Calculated properties

* triclinic Ca2NiSbO6 (P-1, No. 2): PBEsol+U (remark: without LO-TO splitting) top optical phonon 654 cm⁻¹
* Li2MnFeO4 (I-4m2): r2SCAN volume 8.8 Å³ per atom
* LiFeO2 (Pna21): PBEsol+DMFT at 600 K, paramagnetic largest instantaneous local moment along one axis by DMFT 4.70 μB, paramagnet's largest lasting local moment along one axis by DMFT 4.7 μB, gap of the paramagnet by DMFT 4.5 eV
* rhombohedral Zr2CS (zirconium carbosulfide) (R3m, No. 160): r2SCAN net moment 0.00 μB per atom
* tetragonal CsHgBr2Cl (P4/mbm, No. 127): r2SCAN+rVV10 volume 33.4 Å³ per atom
* monoclinic ordered CdBr0.75Cl1.25 (Pm, No. 6): HSEsol energy of formation -1.16 eV per atom
* Cs3IO(IO3)2 (P1): r2SCAN+rVV10 density 5.05 g/cm³, cohesive energy 3.12 eV/atom
* monoclinic Mn4AsBr5 (C2, No. 5): r2SCAN+U+rVV10 calculated least direct gap 2.20 eV